Simulation summary

P42/mnm SnO2(101) on Pmc21 ScAlN2(100) [wurtzite (11-20)], fit 3
functional: r²SCAN+rVV10
work of separation: 3.22 J/m²
shortest distance across: 1.78 Å
interface dipole: 0.922 eV

P6/mmm TaB2(10-11)/R-3m Sr2NI(10-14), lattice match 2
functional: r²SCAN+rVV10 with HSE06 band edges
remark: this method failed a lab check: a barrier's change between two metals on one substrate
electron barrier: 1.54 eV
hole barrier: 1.26 eV

R-3c Ti2O3(0001)/F-43m ZnTe(110), lattice match 3
functional: r²SCAN+rVV10
remark: this method failed a lab check: work of separation
work of separation: 1.15 J/m²

P6/mmm YSi2(11-20)/P-4m2 CdZnTe2(100) [zincblende (110)], lattice match 3
functional: r²SCAN+rVV10 with HSE06 band edges
remark: this method failed a lab check: a barrier's change between two metals on one substrate
electron barrier: 0.790 eV
hole barrier: 0.739 eV